First-principles data

| Crystal | Symmetry | System | Method | Remark | Ionisation energy [eV] |
|---|---|---|---|---|---|
| Sn5S8Se2 | C2/m, No. 12 | 2D sheet, 2-layer-thick film | DFT-LDA | - | 6.41 |
| fluorite NpO2 (110) surface | - | 5.6 Å thick layer | r2SCAN meta-GGA | - | 2.72 |
| TlOCl | Pmmn, No. 59 | 2D sheet, layer count 1 | vdW-DF3-opt2 | - | 7.63 |
| Ga2Al3As5 (010) surface | Cm, No. 8 | 8.0 Å thick layer | vdW-DF3-opt2 | - | 5.38 |
| HfTi2SiC4 (11-20) surface | P3m1, No. 156 | 8.4 Å thick layer | DFT (PBEsol) | - | 3.80 |
| Ga4TeSeS2 | - | As_Se defect in a sheet, 1 out of 4 | HSE06 hybrid DFT | doubtful | 5.88 |
| MgAg2GeSe4 (100) surface | I-4, No. 82 | 14.8 Å thick layer | HSE06 hybrid DFT | - | 6.60 |
| LaHBr2 | P6_3/mmc, No. 194 | 2D sheet, 2-layer-thick film | HSEsol | - | 7.80 |